DFT results

Ca<sub>3</sub>HgO in Pm-3m (with the lattice vectors of Ca<sub>3</sub>ZnO) was studied in r2SCAN+rVV10, where its average DOS within approximately ±0.2 eV of the Fermi level equals 0.535 states/eV per atom.

Rh<sub>4</sub>Co<sub>5</sub>Ni in P-6m2 (+3% strain along the [11-20] axis, no transverse cell relaxation) was studied in GGA-PBEsol, where its average DOS within approximately ±0.2 eV of the Fermi level equals 1.331 states/eV per atom, its spin polarisation in the vicinity of the Fermi level equals -11.47 %, its maximum atom-resolved spin moment equals 1.771 Bohr magnetons and its tension-positive uniaxial stress equals 11.18 GPa.

TiAuAl in P63/mmc (+0.75% biaxial strain in the (10-10) plane) was studied in MS-PBEl, where its average DOS within approximately ±0.2 eV of the Fermi level equals 0.866 states/eV per atom, its strain-induced change in total energy equals 1.289 meV per atom and its mean in-plane normal stress in the tension-positive convention equals 1.767 GPa.

Zr<sub>3</sub>Se in Cmcm ([010] axis strained uniaxially by +1.5%) was studied in GGA-PBEsol, where its average DOS within approximately ±0.2 eV of the Fermi level equals 0.653 states/eV per atom, its strain-induced change in total energy equals 2.038 meV per atom and its tension-positive uniaxial stress equals 2.085 GPa.